AlIn$_5$P$_6$ in Cm
functional: r2SCAN+D3(BJ)
calculated direct band gap: 1.390 eV

W$_2$SSe$_2$Te in Cm, +2.4% shear, axes [001] and [010]
functional: HSE06@PBE
calculated direct band gap: 1.640 eV